With transition-state theory on optB88-vdW//r2SCAN+rVV10 (no better than guessing on published processes), we obtain for the initial uptake of pentakis(dimethylamido)tantalum after the inhibitor acetic acid (100 Pa; a full layer wherever it stays) on bare Cu(111) versus methylated amorphous SiO2 (a model of SiOCH), with 2.8 Si-CH3 and 1.4 OH per nm² (precursor at 10 Pa) (remark: r2SCAN+rVV10 missed its lab check on sticking probabilities; first steps on ideal surfaces, not a film's selectivity; one patch of a glass that a learned potential made; the limits are for a further step that takes 1 s or no time; the slab may have a lower form; this approach missed its lab check on selectivity; uptake on Cu(111) is rough) a lower limit of log10 of the uptake-rate ratio Cu(111)/SiOCH at 150 °C of -24.4, a lower limit of log10 of the uptake-rate ratio Cu(111)/SiOCH at 250 °C of -19.7, a lower limit of log10 of the uptake-rate ratio Cu(111)/SiOCH at 350 °C of -16.5, an upper bound for the uptake rate on Cu(111) relative to that on SiOCH, as log10, at 150 °C of -15.1, an upper bound for the uptake rate on Cu(111) relative to that on SiOCH, as log10, at 250 °C of -12.2 and an upper bound for the uptake rate on Cu(111) relative to that on SiOCH, as log10, at 350 °C of -10.2.